Calculated properties

According to transition-state theory on rev-vdW-DF2//r²SCAN+rVV10, dichlorodimethylsilane adsorbed on amorphous Si3N4 surface with 4.3 NH2 nm⁻² and 4.3 NH nm⁻² (1.16 nm² cell, gas at 10 Pa) (remark: not checked against measurements; one patch of a glass that a learned potential made; the slab has a lower form) has a log10 of the equilibrium fractional coverage by the intact molecule, ignoring reactions (250 °C) of -9.2.
According to transition-state theory on r²SCAN+rVV10, iodoethane adsorbed on bare Ru(0001) (1.01 nm² cell, gas at 10 Pa) has a log10 of the equilibrium fractional coverage by the intact molecule, ignoring reactions (250 °C) of 0.0.
According to transition-state theory on optB88-vdW//r²SCAN+rVV10, GeH4 adsorbed on non-crystalline Al2O3 with 7.2 surface OH groups per square nanometer (1.11 nm² cell, gas at 10 Pa) (remark: not checked against measurements; includes a surface proton's move; one patch of a glass that a learned potential made; the slab has a lower form) has a log10 of the equilibrium fractional coverage by the intact molecule, ignoring reactions (250 °C) of -7.0.
According to transition-state theory on r²SCAN+rVV10, tris(dimethylamino)silane adsorbed on a full inhibitor layer of butanethiol (bound by BuSH → C4H9* + S* + ½ H2; 2.7 per nm²), less one molecule per cell, on bare W(110) (1.48 nm² cell, gas at 10 Pa) (remark: not checked against measurements; with estimated vibrations) has a log10 of the equilibrium fractional coverage by the intact molecule, ignoring reactions (250 °C) of -6.1.